{"compound": "Al4AgCu3O8", "space_group": "R-3m", "method": "r2SCAN+D4", "electron effective mass m* [m_e]": 0.67}
{"compound": "C6Cl4O2", "space_group": "P21/c", "method": "HSE06+D3(BJ)", "remark": "doubtful", "electron effective mass m* [m_e]": 3.86}
{"compound": "AuCuSr4Sb2", "space_group": "P4/mmm", "method": "optB88-vdW", "remark": "doubtful: the gap is so narrow that the bands may be inverted", "electron effective mass m* [m_e]": 0.15}
{"compound": "AuAgK2Se2", "space_group": "C2/m", "system": "on the lattice of K2AgAuS2", "method": "hybrid DFT (HSE06)", "electron effective mass m* [m_e]": 0.38}
{"compound": "cubic hafnium(IV) nitride", "space_group": "I-43d", "method": "DFT (PBEsol)", "electron effective mass m* [m_e]": 0.35}
{"compound": "C5H3IN2O2", "space_group": "P1", "system": "at 4 GPa", "method": "r2SCAN+D3(BJ)", "remark": "doubtful", "electron effective mass m* [m_e]": 2.26}
{"compound": "C10H14O4Pt", "space_group": "P-1", "system": "at 1.5 GPa", "method": "rVV10", "electron effective mass m* [m_e]": 2.58}
{"compound": "C4H12Cl2CoN20", "space_group": "P4nc", "system": "at 16 GPa", "method": "vdW-DF", "electron effective mass m* [m_e]": 1.18}
{"compound": "BaCrO4", "space_group": "I41/a", "system": "at 5 GPa", "method": "mTASK", "electron effective mass m* [m_e]": 3.57}
{"compound": "β-yttrium sulfide fluoride", "method": "DFT (r2SCAN)", "electron effective mass m* [m_e]": 0.70}
{"compound": "Zr4MgSr3O12", "space_group": "P-42m", "method": "DFT (r2SCAN)", "electron effective mass m* [m_e]": 1.02}
{"compound": "Mn2Ag2NiO6", "space_group": "R3", "method": "DFT (r2SCAN)", "electron effective mass m* [m_e]": 1.21}
{"compound": "Bi2SrO6", "space_group": "P-31m", "system": "at 7.5 GPa", "method": "DFT (PBEsol)", "electron effective mass m* [m_e]": 0.36}
{"compound": "Na2ScAsSe2S2", "space_group": "P2/m", "method": "optPBE-vdW", "electron effective mass m* [m_e]": 0.28}
{"compound": "KAlHf2O6", "space_group": "Amm2", "method": "r2SCAN+rVV10", "electron effective mass m* [m_e]": 0.50}
{"compound": "SnCaSb2O8", "space_group": "C2/m", "method": "SCAN", "electron effective mass m* [m_e]": 0.26}
{"compound": "Cd2GeSiN4", "space_group": "I-42m", "system": "-1.5% biaxial strain in the (001) plane", "method": "mBJ", "electron effective mass m* [m_e]": 0.24}
{"compound": "K3TeO3F3", "space_group": "R3", "system": "+3% biaxial strain in the (0001) plane, other dimensions held", "method": "hybrid DFT (HSE06)", "electron effective mass m* [m_e]": 0.67}
{"compound": "PdSBr", "space_group": "C2/m", "method": "rev-vdW-DF2", "remark": "doubtful", "electron effective mass m* [m_e]": 0.59}
{"compound": "Be4CsAs3", "space_group": "P4/mmm", "method": "PBEsol+D3", "electron effective mass m* [m_e]": 0.34}
{"compound": "R-niobium(V) oxide", "system": "+1.5% biaxial strain in the (100) plane, other dimensions held", "method": "DFT (r2SCAN)", "electron effective mass m* [m_e]": 0.75, "experimental value": "Nb2O5 (α): electron mass = 4 m_e (oxygen-deficient, n-type, Seebeck effect)"}
{"compound": "Al3GaS4F4", "space_group": "P3m1", "method": "rVV10", "electron effective mass m* [m_e]": 0.34}
{"compound": "BiAcK2Se4", "space_group": "P2/m", "method": "LAK", "remark": "doubtful", "electron effective mass m* [m_e]": 0.33}
{"compound": "Zr2N2O", "space_group": "I4/mmm", "system": "+2% biaxial strain in the (100) plane", "method": "DFT (PBEsol)", "remark": "doubtful", "electron effective mass m* [m_e]": 0.35}
{"compound": "Ta2O5", "space_group": "P-1", "method": "HSE06+D3", "electron effective mass m* [m_e]": 0.80}
{"compound": "GaAl3BN5", "space_group": "R3m", "system": "on the lattice of InAl3BN5", "method": "mBJ", "electron effective mass m* [m_e]": 0.32}
{"compound": "C12H6Se6", "space_group": "C2/c", "method": "r2SCAN+D3(BJ)-ATM+SOC", "electron effective mass m* [m_e]": 2.02}
{"compound": "GaB3N4", "space_group": "Imm2", "system": "at 2 GPa", "method": "GFN1-xTB (tight binding)", "electron effective mass m* [m_e]": 0.77}
{"compound": "AuAgLa2O4", "space_group": "P-1", "system": "-1% uniaxial strain along [010]", "method": "hybrid DFT (HSE06)", "electron effective mass m* [m_e]": 0.60}
{"compound": "ZnMgSe2", "space_group": "R3m", "system": "+2.4% biaxial strain in the (10-10) plane", "method": "DFT (LDA)", "electron effective mass m* [m_e]": 0.12}
{"compound": "ScNaSe2", "space_group": "P3m1", "system": "on the lattice of CuScSe2", "method": "DFT (r2SCAN)", "electron effective mass m* [m_e]": 1.20}
{"compound": "HfMg2GeO6", "space_group": "R3", "system": "+3.6% uniaxial strain along [0001], other dimensions held", "method": "DFT (r2SCAN)", "electron effective mass m* [m_e]": 0.46}